{"formula": "silicon-I", "case": "(Fe_i + B_Si) complex, charge 0, C3v symmetry, local vibrational mode: the highest of 2 found about its light atoms", "xc": "PBEsol at r2SCAN's lattice", "remark": "further local modes may be missing", "harmonic wavenumber (64-site cell, one k-point) [cm-1]": 634}